DFT results

Formula  Symmetry  System  Method  Theoretical electronic band gap [eV]
(100)-oriented Nb7Mo surface  #139  thickness t = 11.5 Å  HSE06 hybrid DFT  0.00
NaBa2Sr2Ta3O12  #69  -  B3PW91  4.86
Ta3GaN  #63  -  r2SCAN+SOC  0.00
GaAl5P3Sb3  #25  -  HSE06 hybrid DFT  0.74
FeZn  P4/mmm  -  DFT-LDA  0.00
NaBeP  P4/nmm  -  N12-SX  2.08
LiNi2Si  #225  -  HISS  0.00
Rb2NaAs  P63/mmc  -  evGW@r2SCAN  0.82
Co2PtPd  #129  -  HSE06 hybrid DFT  0.00
LaY4Bi4Sb  #71  -  vdW-DF-C09  0.00
NaCl-type LaN  -  -  HISS  1.01
(110)-oriented Mg4Au3Ga surface  #123  thickness t = 6.9 Å  HSE06 hybrid DFT  0.00